Calculated properties

Calculations on conduction electrons in O8S2Te (C2/m, No. 12) with HSE06+SOC yield a (PF/τ)_max (300 K) of 5.0 ×10¹⁰ W/(m K² s), a (PF/τ)_max (600 K) of 14 ×10¹⁰ W/(m K² s) and a (PF/τ)_max (900 K) of 24 ×10¹⁰ W/(m K² s).
With r2SCAN+rVV10, we obtain for CdI4Li2 (I-4, No. 82) an rms vibrational amplitude of lithium in the c direction at 298 K of 0.207 angstrom, an rms displacement of Li perpendicular to c at 298 K of 0.209 angstrom, an rms vibrational amplitude of cadmium in the c direction at 298 K of 0.184 angstrom, an rms displacement of Cd perpendicular to c at 298 K of 0.184 angstrom, an rms vibrational amplitude of iodine in the c direction at 298 K of 0.179 angstrom and an rms displacement of I perpendicular to c at 298 K of 0.185 angstrom.
Calculations on K3O8P2Tm (P21/m, No. 11) with DFT (r2SCAN) yield a highest polar LO phonon frequency of 1136 cm^-1.
With r2SCAN+SOC, we obtain for hole transport in O5Ta2 (C2, No. 5) a Seebeck coefficient α for a doping density of 1e+18/cm³ at 900 K of 773 uV/K, a Seebeck coefficient α for a doping density of 1e+19/cm³ at 900 K of 575 uV/K, a Seebeck coefficient α for a doping density of 1e+20/cm³ at 900 K of 379 uV/K and a Seebeck coefficient α for a doping density of 1e+21/cm³ at 900 K of 202 uV/K.
With r2SCAN+rVV10, we obtain for InSe4Sn2 (I-42d, No. 122) (300 K) a third- to second-order force ratio F3/F2 in percent at classical thermal displacements of 24, a Γ_4ph as a percentage of Γ_total for heat-carrying phonons of 8 and a percentage of κ_lat carried by phonon coherences of 27.
With r2SCAN+rVV10 and r2SCAN, we obtain for ordered Hg0.25Cd0.75Te (P-43m, No. 215) a largest thickness-shear coupling k² of 0.4 %, a highest e31,f under substrate clamping of 0.10 C/m2 and an energy harvesting figure of merit in the optimum orientation of 0.1 GPa.
Calculations on ordered GeTe0.5Se0.5 (R3m, No. 160) (600 K) with r2SCAN+rVV10 yield a κ-weighted median phonon group velocity for transport along the least conductive direction of 0.88 km s⁻¹ and a median heat-carrier lifetime in the least thermally conductive direction of 6.9 ps.
With r2SCAN+rVV10, we obtain for CrSe4Te (C2/m, No. 12) (600 K) a third- to second-order force ratio F3/F2 in percent at classical thermal displacements of 25, a Γ_4ph as a percentage of Γ_total for heat-carrying phonons of 10 and a percentage of κ_lat carried by phonon coherences of 2.